Calculated properties

r²SCAN+U+rVV10 run on NiTeO4 (space group Imma) finished: exfoliation energy per unit area = 11.5 meV/Å^2, exfoliation energy E_exf = 18 meV per atom, exfoliation energy for a more favorable stacking order = 55.7 meV/Å^2